{"formula": "RbKPtTe2", "sg": "Imm2", "xc": "DFT-PBEsol", "calculated minimum direct band gap [eV]": 1.342}
{"formula": "Cs2MoOCl5", "sg": "I4mm", "case": "(100) surface, 7.2 Å film", "xc": "DFT-r2SCAN", "total magnetic moment per atom [μB per atom]": 0.11}
{"formula": "Ta3Te4", "sg": "P63/m", "case": "(0001) surface, 3.6 Å film", "xc": "DFT-HSE06", "remark": "doubtful: it includes the strain energy of another functional's geometry", "surface energy γ [J m-2]": 0.45}
{"formula": "Mo3P", "sg": "C2", "xc": "DFT-HSE06", "D(E) averaged from about 0.4 eV below to about 0.4 eV above EF [states/eV per atom]": 0.552}
{"formula": "Ti6GeSi2", "sg": "P-62m", "case": "(10-10) facet, 5.9 Å film", "xc": "DFT-PBEsol", "work function φ [eV]": 4.10}
{"formula": "Ba4Au3", "sg": "C2/m", "xc": "DFT-HSE06", "volume per atom [A^3/atom]": 43.5}
{"formula": "V3Si2", "sg": "P4/mbm", "xc": "DFT-r2SCAN", "D(E) averaged from about 0.2 eV below to about 0.2 eV above EF [states/eV per atom]": 0.783}
{"formula": "Na6AsBi", "sg": "P-6m2", "xc": "HISS", "calculated minimum direct band gap [eV]": 0.571}
{"formula": "CoPt3Ni3", "case": "(010) slab, about 7 Å thick (on the ordered crystal's own axes), with Pd for the outermost Pt", "xc": "HSEsol", "work function φ [eV]": 4.88}
{"formula": "Mo3ReS4Se4", "sg": "P3m1", "case": "I substituting for Se (site 3 of 4), 1 in 12", "xc": "optB88-vdW", "D(E) averaged from about 0.4 eV below to about 0.4 eV above EF [states/eV per atom]": 0.463}
{"formula": "Ti3Cu2Ga", "sg": "P4/mmm", "case": "(110) surface, 7.9 Å film", "xc": "DFT-HSE06", "D(E) averaged from about 0.2 eV below to about 0.2 eV above EF [states/eV per atom]": 0.759}
{"formula": "Mo3SnS6Se2", "sg": "P3m1", "case": "N substituting for S (site 2 of 6), 1 in 18", "xc": "r²SCAN+rVV10", "unit-cell edge length a [angstrom]": 3.301, "c lattice constant [angstrom]": 24.77, "average distance from the dopant site to its 3 nearest neighbors [angstrom]": 2.025, "relative change in volume per atom [%]": -1.377}